Compound & Case & Theory & Force pulling the SiO(CH3) back (at 5.3 fs) [eV/Å] & Force pulling the SiO(CH3) back (at 10.56 fs) [eV/Å] & Force pulling the SiO(CH3) back (at 16.57 fs) [eV/Å] & Force pulling the SiO(CH3) back (at 24.12 fs) [eV/Å] & Force pulling the SiO(CH3) back (at 31.28 fs) [eV/Å] & Force pulling the SiO(CH3) back (at 40.07 fs) [eV/Å] \\
\hline
cristobalite (α) SiO2(101) holding 4.9 OCH3 per nm² & recoil ejection of SiO(CH3) from the surface, 31.68 eV center-of-mass recoil of SiO(CH3) along the outward normal, with its Si atom 3.33 Å below the highest atom and 3 Si-O bonds to the substrate, cell area 1.63 nm², T = 0 K, one trajectory & r2SCAN molecular dynamics & 9.91 & 12.26 & 8.90 & 4.70 & 2.80 & 2.90 \\